According to r2SCAN meta-GGA, FeRuIr3 intermetallic in #12 has a largest spin magnetic moment in an atom-centered sphere of 3.05 μB.
At the r2SCAN meta-GGA level, AgSiBO4 in I-4 shows a second-order elastic constant C11 of 233 GPa, a second-order elastic constant C12 of 68.8 GPa, a second-order elastic constant C13 of 105 GPa, a second-order elastic constant C33 of 198 GPa, a second-order elastic constant C44 of 49.8 GPa and a second-order elastic constant C66 of 63.1 GPa.
At the HSE06 hybrid DFT level, C8H10CuNS in R3 shows a calculated band-gap energy of 3.45 eV.
At the r2SCAN+rVV10 level, RbLi(NH2)2 in Pnma shows an effective mass of electrons of 0.49 m0.